First-principles data

Nb5Si3 (Fmmm)
functional: DFT-LDA
mean density of states in a window of roughly ±0.4 eV centred on EF: 0.436 states/eV per atom

ordered InP₀.₅As₀.₅ (112̄0) surface (P6̄m2), t_film = 9.7 Å
functional: r²SCAN
average nearest-neighbor distance: 2.651 Å
film thickness (nucleus to nucleus): 8.637 Å
minimum distance between any two atoms: 2.566 Å

MnNi2Al4 (R-3m)
functional: r2SCAN+rVV10
mean density of states in a window of roughly ±0.4 eV centred on EF: 0.380 states/eV per atom
spin polarisation near the Fermi level: -14.87 %
largest local magnetic moment (spin contribution): 3.346 μ_B

AuBr₄Cl₂Cs₂Cu (100) surface (I4/mmm), t_film = 14.9 Å
functional: HSEsol
remark: doubtful: it includes the strain energy of another functional's geometry
surface energy σ: 0.12 J m⁻²

La4YIn5 (P4/mmm), (110) surface, 10.8 Å film
functional: GGA-PBEsol
WF: 3.00 eV

AuPt₂ (110) surface (I4/mmm), t_film = 7.9 Å
functional: MACE-MPA-0 (machine-learned potential)
surface energy σ: 1.53 J m⁻²

Nb3AsTe3 (P63/m), Se substituting for Te, 1 in 18
functional: N12
mean density of states in a window of roughly ±0.4 eV centred on EF: 0.470 states/eV per atom

Ti5Mn4Co (P4/mmm)
functional: GGA-PBEsol
formation energy from the elements: -0.34 eV per atom

FeNi₂ (001) surface (Cmcm), t_film = 7.0 Å
functional: HISS
remark: doubtful: the cells may be in different spin or electronic states, so their differences needn't come from the stated change
WF: 4.02 eV

K2NiO2 (I4/mmm), (110) surface, 8.3 Å film
functional: HSE
largest local magnetic moment (spin contribution): 1.475 μ_B

Y2Pt3ZnGa4 (C222), Au substituting for Pt (4-fold site), 1 in 9
functional: PET-OMat-S (machine-learned potential)
substitution energy: 0.70 eV

AlNiTa₄ (P4/mcc)
functional: PBEsol+DMFT
maximum long-time d-shell magnetic moment in the paramagnetic phase: 0.053 μ_B
maximum instantaneous local moment of a d shell: 1.087 μ_B